Calculated properties

amorphous Al2O3 surface bearing 7.2 OH groups per nm², reaction O-H* + MoOCl4 → O-MoOCl3* + HCl at a full inhibitor layer of bis(dimethylamino)dimethylsilane (bound by SiMe2(NMe2)2 + H* → SiC4H12N* + C2H7N; 1.8 per nm²), less one molecule per cell,, in-plane cell area 1.11 nm² by HSE06-D3(BJ)//r2SCAN+rVV10 (remark: not checked against measurements; one patch of a glass that a learned potential made; the slab has a lower form) => E_TS − E(separated reactants) -1.03 eV, surface reaction barrier starting from the adsorbed state 0.29 eV, E_TS(inhibited) − E_TS(uninhibited), each at its best site 0.35 eV
NH3* + F* -> NH2* + HF* on Ru (0001) by harmonic transition-state theory on optB88-vdW//rev-vdW-DF2 (remark: the same calculation in rev-vdW-DF2 missed its lab check on barriers) => log10 of the site-normalized backward rate constant in s⁻¹ at unit coverages, 300 °C 10.3
amorphous In-Ga-Zn oxide (In:Ga:Zn = 1:3:2), O atom (bonded to 2 Ga and 1 Zn; 3.53 Å from the defect) at interstitial H (charge +1; as a hydroxyl; nearest metals Ga at 2.5 Å, Zn at 2.6 Å, Zn at 2.6 Å, Zn at 2.7 Å and Zn at 2.7 Å) by HSE06 on r2SCAN geometries (remark: such values missed their lab check; a learned potential made the glass) => ¹⁷O C_Q 4.97 MHz
amorphous In-Ga-Zn oxide (In:Ga:Zn = 4:1:1), O atom (of a hydroxyl; neighbours In at 2.10 Å (which has 5 O), In at 2.13 Å (5 O); H at 1.014 Å; 1.01 Å from the defect) at interstitial H (charge -1; as a hydroxyl; nearest metals In at 2.4 Å, In at 2.4 Å, In at 2.5 Å, In at 2.9 Å and Ga at 3.0 Å) by LAK ΔSCF on r2SCAN geometries (remark: a learned potential made the glass; metals trap two of the electrons, and in HSE06 such forms are almost never as stable as charge +1; includes a lasting rearrangement of the glass; without the cell's charged background, about 0.2 eV higher per unit of positive charge) => O 1s binding energy relative to the average for oxygen in the defect-free film 1.35 eV
HfSiO4 (I41/amd), Bi on Hf's site, in its lowest form at each charge by DD-r2SCAN (remark: the supercell may bias an open shell's anisotropy; not checked against measurements) => lowest principal elastic dipole moment at charge 0 (positive sign: defect expands the lattice) 10.9 eV, intermediate eigenvalue of the elastic dipole tensor in charge state 0 (positive for lattice expansion) 10.9 eV, largest principal value of the elastic dipole tensor in charge state 0 (positive for lattice expansion) 12.9 eV
MgO with the sodium chloride structure, I4/mmm phase under (001) epitaxial strain to match TiN by r2SCAN+rVV10 (remark: not checked against measurements; functionals give different space groups) => avg. bond distance for Mg 2.102 Å, shortest Mg bond length 2.083 Å, Mg-site ECoN 6, Δr_max(Mg) from the ideal site 0.00 Å, Δr_max(O) from the ideal site 0.00 Å
a Si dangling bond (backed by two Si and one O) with added H near the interface of HfO2/SiO2 on Si(001) (model 2), 0.6 Å into the Si from interface 4, the lower (001) face of Si against SiO2 by HISS (remark: one site in one model; a lower structure may be missing; the same calculation in HSE06 missed its lab check) => binding energy with respect to atomic H (positive = exothermic binding), q = 0 → 0 3.71 eV, E_bind (isolated H atom reference, E_F = E_VBM(Si), > 0 if bound) 3.40 eV, binding energy relative to an isolated H atom with the Fermi level at Si midgap (positive = bound) 3.71 eV, binding energy E_b with respect to a free H atom (E_F at the Si CBM, E_b > 0 if bound) 3.71 eV
bare Si(100), with buckled dimers (p(2×2)) versus methylated amorphous SiO2 (a model of SiOCH), with 2.8 Si-CH3 and 1.4 OH per nm², initial uptake of SiCl4 with no inhibitor, precursor gas at 10 Pa by transition-state theory on r2SCAN+rVV10 (no better than guessing on published processes) (remark: this method missed its lab check on sticking probabilities; first steps on ideal surfaces, not a film's selectivity; one patch of a glass that a learned potential made; the slab may have a lower form; this approach missed its lab check on selectivity; uptake on bare Si may be too low) => log10 of the ratio of the uptake rate on bare Si to that on SiOCH at 400 °C 5.3, log10 of the ratio of the uptake rate on bare Si to that on SiOCH at 500 °C 4.8, log10 of the ratio of the uptake rate on bare Si to that on SiOCH at 600 °C 4.4
the gas-phase dissociative ionization e⁻ + SiOF → SiF + O⁺ + 2 e⁻ by CCSD(T)//ωB97X-D3(BJ) (remark: not checked against measurements) => reaction threshold energy from thermochemistry at 0 K 19.13 eV
addition channel of the gas-phase MoO2Cl2 + SiH4 reaction leading to MoH(O)(SiH3O)Cl2 by r2SCAN-D4//ωB97X-D3(BJ) (remark: not checked against measurements) => enthalpy change from reactants to products at 298 K -28.4 kJ/mol
molybdenum (100) surface, bare before adsorption, with 2.5 × 10¹⁴ N atoms/cm² adsorbed, reaction N(g) → N(surface), 0.79 nm² slab cell by r2SCAN+rVV10 (remark: this method missed its lab check; r2SCAN+rVV10's magnetism here may be an artefact) => mean energy of reaction for building up this coverage from zero -7.44 eV
amorphous In-Zn oxide (In:Zn = 5:1), In atom (bonded to 6 O at 2.03 to 2.30 Å), defect-free, quenched sample 1 by r2SCAN with semicore states (remark: such values missed their lab check, which had only other elements; a learned potential made the glass) => ¹¹⁵In quadrupole coupling C_Q (eQV_zz/h) -266 MHz
lone K atom on a substrate-free pristine hexagonal bilayer SiO2 membrane by RPBE on r2SCAN+rVV10 geometries (remark: not checked against measurements) => through-sheet diffusion barrier from where the atom lands 1.58 eV
the reaction CH3CCH* → CH3CC* + H* on Si-terminated tetragonal MoSi2(112) by optB88-vdW//rev-vdW-DF2 (remark: the same calculation in rev-vdW-DF2 missed its lab check) => barrier height from the adsorbed reactant to the transition state 0.99 eV, E_TS relative to the gas-phase reactant -1.13 eV
AlCl3 adsorbed on hydroxylated MgO(111), with 13.1 bridging OH per nm², coverage 1.09 per nm², intact by r2SCAN+rVV10 in VASP (remark: not checked against measurements) => E_ads (vs. ½ Al2Cl6) -2.24 eV
TiN(111), with a full layer of NH in the places of the next N versus amorphous SiO2 with 4.1 OH per nm², initial uptake of MoCl5 after the inhibitor (dimethylamino)trimethylsilane (100 Pa; a layer with a one-molecule gap in each cell wherever it stays), precursor gas at 10 Pa by transition-state theory on optB88-vdW//r2SCAN+rVV10 (no better than guessing on published processes) (remark: r2SCAN+rVV10 missed its lab check on sticking probabilities; first steps on ideal surfaces, not a film's selectivity; one patch of a glass that a learned potential made; the slab has a lower form; this approach missed its lab check on selectivity) => log10 of the uptake rate on NH-covered TiN over that on SiO2 (250 °C) 5.6
bare WC(0001), ending in W, reaction aniline → NHPh* + H* (by N-H scission), in-plane cell area 0.88 nm² by RPBE//r2SCAN+rVV10 (remark: r2SCAN+rVV10 missed its lab check on barriers) => surface reaction barrier starting from the adsorbed state 0.92 eV, E_TS − E(separated reactants) -0.21 eV
isolated F⁰–Lu⁰ atom pair, unrestricted formalism, lowest electronic state obtained by scalar-relativistic r2SCAN => mean-square total spin ⟨S²⟩ at a distance of 0.5 Å 1.01, mean-square total spin ⟨S²⟩ at a distance of 0.6 Å 1.01, mean-square total spin ⟨S²⟩ at a distance of 0.7 Å 1.01, mean-square total spin ⟨S²⟩ at a distance of 0.8 Å 2.01, mean-square total spin ⟨S²⟩ at a distance of 0.9 Å 2.01, mean-square total spin ⟨S²⟩ at a distance of 1 Å 0.00
gas-phase reaction Si(OMe)4 + HF → SiF(OMe)3 + MeOH by r2SCAN-D4//PBE0-D3(BJ) (remark: not checked against measurements; the barrier from the reactants' complex may be much higher) => enthalpy of activation at 298 K (one step, relative to separated reactants) 41.5 kJ/mol
InP, interstitial oxygen atom (O_i), defect charge of 0 by r²SCAN => Bader effective charge of an individual P atom at a distance of 1.6 Å from the defect center 0.41 e, Bader effective charge of an individual In atom at a distance of 2.1 Å from the defect center 0.99 e, Bader effective charge of an individual In atom at a distance of 2.9 Å from the defect center 0.82 e, Bader effective charge of an individual P atom at a distance of 3.3 Å from the defect center -0.81 e, Bader effective charge of an individual P atom at a distance of 3.4 Å from the defect center -0.81 e, Bader effective charge of an individual In atom at a distance of 3.4 Å from the defect center 0.79 e
GaN, copper at the gallium position (CuGa), charge 0, spin 1, about Cs symmetry, nucleus: Ga with 4 N at 1.94 to 1.95 Å, 3.23 Å from the atom with the most spin, mean of 2 alike by DD-PBE0 on HSE06 geometries => ⁶⁹Ga quadrupole coupling constant -3.64 MHz, N↑ − N↓ in the atom's Voronoi cell 0.000 electrons
the Σ19 (116)[1-10] symmetric tilt grain boundary in bcc Ta by GGA-PBEsol (remark: the same calculation in r2SCAN missed its lab check) => E_GB 1.462 J/m^2
Pb-doped antipolar orthorhombic Pbca Hf0.5Zr0.5O2 with 9.38% Pb on the cation sites and 4.69% charge-compensating O vacancies on the O sites, 0 GPa, Zr15Hf14Pb3O61 quasirandom supercell, single configuration by DFT-LDA (remark: not checked against measurements) => theoretical energy band gap (counting any defect levels) 2.81 eV
elementary step *Ni(tmeda)Cl2 + *AlH(CH3)2 → *Ni(tmeda)Cl + *AlH(CH3)2Cl on NiAl(110) (Al/Ni-terminated), tmeda: tetramethylethylenediamine by RPBE//rev-vdW-DF2 (remark: this method puts whole depositions too far uphill) => reaction energy at infinite separation of the adsorbed species -0.43 eV
an isolated pair of neutral B and Sn atoms, lowest electronic state found, head-on collision, by centre-of-mass energy by scalar-relativistic r2SCAN (remark: not checked against measurements) => r_min at 1 eV 1.618 Å, r_min at 3 eV 1.526 Å, r_min at 10 eV 1.342 Å, r_min at 30 eV 1.104 Å, r_min at 100 eV 0.828 Å, r_min at 300 eV 0.612 Å
amorphous SiO2 with 4.1 OH groups per square nanometer, reaction O-H* + SiH2I2 → O-SiH2I* + HI (first ligand exchange), in-plane supercell area 1.45 nm² by ωB97M-V//r2SCAN+rVV10 with a CCSD(T) cluster correction (remark: not checked against measurements; one patch of a glass that a learned potential made) => adsorption energy before reaction (negative if bound) -0.73 eV, ΔE_rxn from the separated reactants to the separated products -0.50 eV, product-complex energy relative to the separated reactants (products adsorbed, not yet desorbed) -0.68 eV, desorption energy of the gas-phase product 0.18 eV
non-crystalline InGaZnO4 formed by cooling at 3 kelvin per picosecond, Ga atom (neighbours O at 1.83, 1.88, 1.88 and 1.88 Å; nearest metal In at 3.18 Å; 2.4 Å from the defect) at interstitial H (charge 0; as H on metal; nearest metals Zn at 1.8 Å, Ga at 2.1 Å, Ga at 2.4 Å, Ga at 2.6 Å and Ga at 3.3 Å) by LAK on r2SCAN geometries (remark: a learned potential made the glass; the structure isn't a minimum in HSE06; this form is never the stable one in HSE06) => l = 0 component of the spin population in the atom's PAW augmentation sphere -0.003 electrons, α minus β p-electron population in the atom's PAW sphere -0.005 electrons, d component of the site-projected spin magnetisation (PAW sphere) -0.001 electrons
amorphous Si3N4 with 4.3 NH2 and 4.3 NH per nm² versus amorphous SiO2 with 4.1 OH per nm², initial uptake of dicarbonyl(cyclopentadienyl)(ethyl)ruthenium with no inhibitor, precursor at 10 Pa by transition-state theory on rev-vdW-DF2//r2SCAN+rVV10 (no better than guessing on published processes) (remark: this method missed its lab check on sticking probabilities; first steps on ideal surfaces, not a film's selectivity; one patch of a glass that a learned potential made; the slab has a lower form; this approach missed its lab check on selectivity; uptake on SiO2 is rough) => log10 of the uptake rate ratio of Si3N4 to SiO2 at 150 °C -5.8
gas-phase dissociative electron attachment e⁻ + MnMe(CO)4 → Mn(CO)4 + CH3⁻ by B2GP-PLYP-D3(BJ)//ωB97X-D3(BJ) (remark: not checked against measurements; a ground state's spin is unsure; spin-contaminated) => reaction threshold energy from thermochemistry at 0 K 2.59 eV
c-In2O3, nitrogen at the oxygen position next to silicon at the indium position (NO–SiIn), charge 0, C1 symmetry, local vibrational mode: the 2nd highest of 7 found about its light atoms, mainly a stretch of O-Si by PBEsol at r2SCAN's lattice (remark: its lab check passed, but had no case like this; the structure may be metastable in r2SCAN) => ω_harm 700 cm^-1
the aqueous cleavage of the Si-Ge bond of SiH2(OH)-Ge(SiH3)3 (a cluster model of SiGe) by F⁻, 3 further explicit waters, etchant at 1 mol/L, associative path by ωB97M-V/C-PCM//B3LYP-D4 (remark: this method missed its lab check; the change with temperature is unreliable; ωB97M-V's barriers for Ge and SiGe are far above those from measured etch rates) => log10(k_Eyring/s⁻¹) per bond at 80 °C with 1 mol/L etchant 4.6
H-covered Ge(001)-2×1, reaction Si2H6(g) + H* → SiH3* + SiH4(g) (exchange with a surface group; the two bonds swap partners) at a surface Ge atom, 2.56 nm² cell by r2SCAN+rVV10 => bond distance of the new Si-Ge bond in the product state 2.37 Å